Calculated properties

Within r²SCAN, a substitutional iron impurity at the tin site in rutile SnO2 (No. 136) (overall spin moment 3 μB when the defect charge is +1, 4 μB when it is 0) (remark: this method missed its lab check) is found to have a (+/0) defect level above the top of the valence band of 0.47 eV and a (+/0) defect level below the bottom of the conduction band of 1.31 eV.
Within DD-r2SCAN, Be on Ga's site next to a vacancy of As in zinc-blende GaAs (F-43m) (net spin 1 μB at charge -1 and 0 μB at charge -2) (remark: one charge is never the lowest (negative U); the pair isn't bound at some charges; one vibration describes it poorly; the carrier moves to other atoms on the way, and a lower barrier may exist; such barriers missed their lab check, and real ones can be far lower) is found to have a nonradiative hole capture barrier in the Marcus approximation, charge state -2 before capture of 0.22 eV.
Within CCSD(T)//ωB97X-D3(BJ), the gas-phase dissociative ionization e⁻ + ScCl2(NEtMe) → ScCl(NEtMe) + Cl⁺ + 2 e⁻ (remark: not checked against measurements) is found to have a thermochemical threshold E_th(0 K) of 18.32 eV.
The band of the antisymmetric Si-O stretch of O bonded to two Si (one mode per cell) at the reacting site before the step O-SiMe3* + GaMe3 → O-GaMe2* + SiMe4 (earlier: SiMe3(NMe2) binds at O-H and loses NMe2 as HNMe2) on α-cristobalite SiO2(101) with a single-silanol density of 4.9 nm⁻² (lateral cell size 1.6 nm²) was studied in r2SCAN+rVV10 (remark: not checked against measurements), where its IR intensity per cell with the field normal to the surface equals 320 km/mol.
Within rev-vdW-DF2, Rh(C2H4)2(acac)* on Rh(111) with 10.2 pre-adsorbed O* per nm² (1.57 nm² cell, acac: acetylacetonate) (remark: this method missed its lab check on clean surfaces; includes a transfer of charge that depends on the cell, and is probably overstated) is found to have an adsorption energy (negative values indicate binding) of -1.48 eV.
An ordered monolayer of the thiol C6H6S (R-SH → RS* + H*, R = phenyl, H* on a surface anion) on bare α-Al2O3(1-102) slab (4.11 × 10¹⁴ molecules/cm², 2 per cell) was studied in rev-vdW-DF2 (remark: this kind of calculation missed its lab check; such changes were mostly too negative), where its WF shift vs. uncoated substrate (flat-band vacuum-level step) equals 0.31 eV.
the gas-phase protolysis SiHCl3 + PH3 → PH2SiCl3 + H2 was studied in transition-state theory with Eckart tunneling on PBE0-D3(BJ)//ωB97X-D3(BJ) (remark: the same calculation in ωB97M-V missed its lab check on rates), where its decadic logarithm of the reaction rate constant in cm³ per molecule per second at 100 °C in the high-pressure limit equals -41.5, its decadic logarithm of the reaction rate constant in cm³ per molecule per second at 200 °C in the high-pressure limit equals -35.8, its decadic logarithm of the reaction rate constant in cm³ per molecule per second at 300 °C in the high-pressure limit equals -32.0 and its decadic logarithm of the reaction rate constant in cm³ per molecule per second at 400 °C in the high-pressure limit equals -29.2.
the RuF5* + AlCl3* → AlCl3F* + RuF4* step on the (110) surface of RuAl with mixed Al/Ru termination was studied in rev-vdW-DF2 (remark: this method missed its lab check; the path may rise further; only an estimate, as no saddle converged; further bonds break past the saddle), where its activation energy E_a (reference: reactants adsorbed separately) equals 0.10 eV.